Calculated properties

With r2SCAN+rVV10, we obtain for Hf0.5Zr0.5O2:Ti (6.25 cat%) in the monoclinic P21/c phase (on a (111) polar-phase template at 0% epitaxial strain, in its own energetically favored orientation, one Hf15Zr15Ti2O64 quasirandom configuration) (remark: the monoclinic phase is strongly distorted) an effective coordination number of O of 3.1 and a mean bond length of O of 2.111 Å.
With r2SCAN + Boltzmann transport with a constant mean free path, we obtain for Nb2CAs MAX phase (r2SCAN-relaxed structure) (remark: not checked against measurements) a transverse orbital magnetoresistance Δρ/ρ (averaged over three axes, with field times mean free path at 100 T nm) of 0.76 %, a transverse orbital magnetoresistance Δρ/ρ (averaged over three axes, with field times mean free path at 1000 T nm) of 27 %, a longitudinal orbital magnetoresistance Δρ/ρ (averaged over three axes, with field times mean free path at 100 T nm) of 0.48 % and a longitudinal orbital magnetoresistance Δρ/ρ (averaged over three axes, with field times mean free path at 1000 T nm) of 14 %.
With CCSD(T)//ωB97X-D3(BJ), we obtain for dissociative electron attachment to gas-phase IrO2H2 yielding IrO2H⁻ + H (remark: not checked against measurements; some of this molecule's thresholds have a large triples correction) a thermochemical threshold energy at 0 K of -0.08 eV.
Calculations on the 30° Shockley partial in GaAs (F-43m) (Burgers vector 1/6⟨112⟩, line along ⟨110⟩, glide plane (111), core structure: glide set, with its core atoms paired along the line, dipole array with cores 19 Å apart) with dielectric-dependent r2SCAN hybrid on r2SCAN geometries (remark: the same calculation in HSE06 missed its lab check) yield a highest filled level above the bulk valence band (over both cores, with a bulk gap of 1.37 eV) of 0.11 eV and a lowest empty level above the bulk valence band (over both cores, with a bulk gap of 1.37 eV) of 1.28 eV.